Simulation summary

Ru2ZrIn (Fm-3m) / r²SCAN / total magnetic moment per atom 0.0 μB per atom
BiFeO3 (Pcca, orthorhombic) / HSE / total magnetic moment per atom 0.0 μB per atom; vs lab value: BiFeO3 (perovskite): saturation moment per atom 0.01 μB (in a saturating field, 5 K, weak ferromagnetism of canted antiferromagnet, epitaxial film, SQUID magnetometry)
Be10Al2C5N2 (P-3m1, trigonal) / r²SCAN / total magnetic moment per atom 0.0 μB per atom
Na2NiPdF6 (P21/c, monoclinic) / r²SCAN+U / total magnetic moment per atom 0.0 μB per atom
Ba2AgAlS4 (P-1, triclinic) / r²SCAN+rVV10 / total magnetic moment per atom 0.0 μB per atom
RbAcS2 (R-3m) / HSE / total magnetic moment per atom 0.0 μB per atom
Eu2Co3RuP4 (C222, orthorhombic) / r²SCAN / total magnetic moment per atom 1.5 μB per atom
Lu17Al15O48 (R-3, rhombohedral) / HSE / total magnetic moment per atom 0.0 μB per atom
SrMgTiO4 (P2/c, monoclinic) / r²SCAN / total magnetic moment per atom 0.0 μB per atom
NaAuCd (Pnma, orthorhombic) / r²SCAN / total magnetic moment per atom 0.0 μB per atom
CsCoFeO4 (C2) / r²SCAN+U / total magnetic moment per atom 0.0 μB per atom
Li3Cr3S4I4 (R3m) / r²SCAN (remark: the magnetic order is undecided) / total magnetic moment per atom 0.6 μB per atom
RbHgBr3 (P4/mmm, tetragonal) / r²SCAN+rVV10 / total magnetic moment per atom 0.0 μB per atom
Ca7Mg3O10 (P1, triclinic) / r²SCAN+U / total magnetic moment per atom 0.0 μB per atom
defect chalcopyrite CdGa2S4 (I-4) / vdW-DF3-opt2 / total magnetic moment per atom 0.0 μB per atom
Hf2Be4O (P-6m2, hexagonal) / r²SCAN / total magnetic moment per atom 0.0 μB per atom
CuMnF4 (P21/c) / PBE+U / total magnetic moment per atom 0.7 μB per atom
Li3ReO5 (P-1, triclinic) / GGA-PBE / total magnetic moment per atom 0.0 μB per atom
Sr3LuNiO6 (R-3c, rhombohedral) / r²SCAN (remark: the magnetic order is undecided) / total magnetic moment per atom 0.1 μB per atom
RuB (P63/mmc, hexagonal) / r²SCAN / total magnetic moment per atom 0.0 μB per atom
NbMnAs (Pnma, orthorhombic) / GGA-PBE / total magnetic moment per atom 0.0 μB per atom
LaPtAsO6 (P312, trigonal) / r²SCAN / total magnetic moment per atom 0.0 μB per atom
BaSnF4 (P4/nmm, tetragonal) / optB86b-vdW / total magnetic moment per atom 0.0 μB per atom
BaTaS3 (P63/mmc, hexagonal) / r²SCAN / total magnetic moment per atom 0.0 μB per atom